Calculations on cubic OsRhAl2 intermetallic (Fm-3m, #225) with DFT-r2SCAN yield a heat of formation of -0.83 eV atom⁻¹. Calculations on rhombohedral HfBH (R-3m, #166) with DFT-PBEsol yield a heat of formation of -0.83 eV atom⁻¹. Calculations on trigonal Bi2Po3 (P-3m1, #164) with r²SCAN+D4 yield a heat of formation of -0.15 eV atom⁻¹. Calculations on hexagonal MgBeSi (magnesium beryllium silicide) (P63/mmc, #194) with DFT-r2SCAN yield a heat of formation of 0.01 eV atom⁻¹. Calculations on rhombohedral HgTaS2 (mercury tantalum sulfide) (R-3m, #166) with r²SCAN+rVV10 yield a heat of formation of -0.87 eV atom⁻¹. Calculations on AlSi3C3N (C2221) with r²SCAN+D4 yield a heat of formation of -0.59 eV atom⁻¹. Calculations on monoclinic Ti(SeO3)2 (P21, #4) with DFT-PBEsol yield a heat of formation of -1.58 eV atom⁻¹. Calculations on NbCrGe (P-62m) with DFT-PBE yield a heat of formation of -0.27 eV atom⁻¹.